{"formula": "t-phase ZrO₂ (space group P42/nmc) with 6.25 cation% La and 6.25 cation% V", "case": "0 GPa, Zr₂₈La₂V₂O₆₄ quasirandom supercell, single configuration", "xc": "HSE06", "remark": "not checked against measurements; the tetragonal cell is distorted, and is tetragonal only on average", "calculated band gap (counting any defect levels) [eV]": 4.26}
{"formula": "silicon nitride wet-etch step in which water, aided by H₃PO₄, cleaves the Si-N bond of the model cluster Si(NH₂)₃-NHSi(OH)₃ in aqueous solution", "case": "associative pathway, 3 additional explicit waters, etchant concentration 1 mol/L", "xc": "ωB97M-V/SMD//B3LYP-D4", "remark": "this method missed its lab check", "electronic energy of the sixth intermediate relative to the separated reactants (adduct) [kJ/mol]": -161.9, "electronic energy of the seventh transition state relative to the separated reactants (H transfer) [kJ/mol]": -150.5, "electronic energy of the seventh intermediate relative to the separated reactants (adduct) [kJ/mol]": -160.0, "electronic energy of the eighth transition state relative to the separated reactants (H transfer) [kJ/mol]": -130.2, "electronic energy of the eighth intermediate relative to the separated reactants (adduct) [kJ/mol]": -140.9, "electronic energy of the ninth transition state relative to the separated reactants (H transfer) [kJ/mol]": -110.4}
{"formula": "bare Cu(111) surface", "case": "ordered monolayer of the amine C4H11N (R-NH2 → RNH2*, R = butyl), coverage 3.64 molecules nm⁻², 1 per surface cell", "xc": "r2SCAN+rVV10 on rev-vdW-DF2 geometries", "remark": "not checked against measurements", "reaction energy per molecule (from the uncoated surface and the gas, negative if favourable) [eV]": -1.04, "work function of the uncoated surface [eV]": 4.95}
{"formula": "gas-phase reaction WO2 → WO + O", "xc": "a collision-limit estimate on r2SCAN-D4//PBE0-D3(BJ)", "remark": "not checked against measurements; spin-orbit coupling is treated only roughly; a ground state's spin is unsure", "log10 of an upper bound on the high-pressure rate constant in s⁻¹ (200 °C)": -61.6, "log10 of an upper bound on the high-pressure rate constant in s⁻¹ (300 °C)": -48.0, "log10 of an upper bound on the high-pressure rate constant in s⁻¹ (400 °C)": -38.4}
{"formula": "gas-phase reaction cyclo[C(CCH2)CHCHCHCH] → cyclo[C(CCH)CHCHCHCH] + H", "xc": "a collision-limit estimate on ωB97M-V//PBE0-D3(BJ) with Lindemann falloff", "remark": "not checked against measurements", "log10 of an upper bound on the rate constant in s⁻¹ (300 °C, in 100 Pa of N2)": -14.3}
{"formula": "V_O with 2 added F near the a-Al₂O₃/a-InGaZnO₄ interface", "case": "0.7 angstroms inside the InGaZnO₄ (amorphous) from interface 2", "xc": "r²SCAN", "remark": "one site in one model; a lower structure may be missing; not checked against measurements", "binding energy (positive if bound) relative to 2 free F atoms (charge +2 before and after) [eV]": 7.75, "binding energy (positive if bound) relative to 2 free F atoms (Fermi level at the VBM of amorphous InGaZnO4) [eV]": 7.75, "binding energy (positive if bound) relative to 2 free F atoms (Fermi level at mid-gap of amorphous InGaZnO4) [eV]": 8.44, "binding energy (positive if bound) relative to 2 free F atoms (Fermi level at the CBM of amorphous InGaZnO4) [eV]": 9.95}
{"formula": "gaseous Zr(O)H2", "case": "name: dihydridooxozirconium", "xc": "ωB97X-D3(BJ)", "harmonic wavenumber (mode 1 of 6 in ascending order) [cm-1]": 392, "harmonic wavenumber (mode 2 of 6 in ascending order) [cm-1]": 502, "harmonic wavenumber (mode 3 of 6 in ascending order) [cm-1]": 607, "harmonic wavenumber (mode 4 of 6 in ascending order) [cm-1]": 1010, "harmonic wavenumber (mode 5 of 6 in ascending order) [cm-1]": 1609, "harmonic wavenumber (mode 6 of 6 in ascending order) [cm-1]": 1652}
{"formula": "wurtzite BeO", "sg": "P63mc", "case": "H on O's site, charge -1, H relaxed off the site, like an interstitial beside a vacancy, no free-carrier scattering, 1e20 defects/cm³, 300 K, relaxation-time approximation", "xc": "PBEsol (partly with r2SCAN force constants) + T-matrix and Boltzmann transport", "remark": "the same calculation in r2SCAN missed its lab check on dopants that give free carriers; the defect's scattering is probably a little low", "phonon frequency (below which 50% of the heat is carried) [THz]": 6.8, "phonon mean free path (below which 50% of the heat is carried) [nm]": 63}
{"formula": "hydrogenated amorphous silicon carbide (SiC:H) with 42% H (modelled as Si40C44H60)", "case": "one Ne atom, at one cell's lowest site, centred 2.37 Å from the nearest atom of the undisturbed glass, closest contact Ne to H 2.42 Å, at rest", "xc": "r2SCAN+rVV10", "remark": "the glass is a bond-switching model", "Bader charge of Ne [e]": -0.03, "largest displacement of an atom of the glass [Å]": 0.06, "strain energy of the glass [eV]": 0.01}
{"formula": "third intermediate in the aqueous cleavage of the Si-O bond of SiF3-OAs(OH)2 (a cluster model of arsenic-doped oxide) by acid hydrolysis with H3O⁺", "case": "3 further explicit waters, etchant at 1 mol/L, associative path; at this point: adduct", "xc": "B3LYP-D4/C-PCM", "Si-O distance (bond to the leaving group) [Å]": 1.818}
{"formula": "isolated neutral C–I atom pair", "case": "lowest-energy state found, with respect to the isolated atoms", "xc": "scalar-relativistic MP2", "remark": "not checked against measurements", "interaction energy (0.2 Å apart) [eV]": 6052.8, "interaction energy (0.25 Å apart) [eV]": 3760.2, "interaction energy (0.3 Å apart) [eV]": 2476.1, "interaction energy (0.35 Å apart) [eV]": 1723.4, "interaction energy (0.4 Å apart) [eV]": 1250.7, "interaction energy (0.45 Å apart) [eV]": 928.0}
{"formula": "H substituting for S in free-standing monolayer 1T-PtS₂", "xc": "rev-vdW-DF2", "remark": "not checked against measurements", "formation energy when neutral (from H2 gas and α-S) [eV]": 1.92}